Calculated properties

hybrid DFT (HSE06) gives an As dangling bond (backed by one As, one Ga and one In) with O in place of the As near the interface of Al2O3 on As-terminated In0.5Ga0.5As(001) (top interface Al2O3/In0.5Ga0.5As(001) with As termination, no. 1, 0.9 Å on the In0.5Ga0.5As side) (remark: one site in one model; one charge is only metastable; the defect moves or rebonds away from this site; its depth differs with its charge; this method missed its lab check) a defect transition level (+2/+1) above EV of In0.5Ga0.5As of -1.20 eV.